Computed values

Crystal, Symmetry, Method, Single-crystal elastic constant C44 [GPa], ν_VRH, v_L (polycrystal) [km/s], "Speed of sound (shear waves, polycrystal) [km/s]", Elastic-constant Debye temperature T_D [K]
NiV3Ti2, No. 166, PET-OMat-S (machine-learned potential), 61.43, 0.343, 6.058, 2.960, 407.9
Ga2TaTi3C2, No. 156, PET-MAD-S 1.6 (machine-learned potential), 120.7, 0.194, 6.225, 3.834, 526.3
PdNb2Ti3, No. 123, PET-MAD-S 1.6 (machine-learned potential), 47.26, 0.380, 4.857, 2.134, 280.2
RuLaGeN, No. 129, PET-OMat-S (machine-learned potential), 57.08, 0.315, 5.173, 2.689, 344.1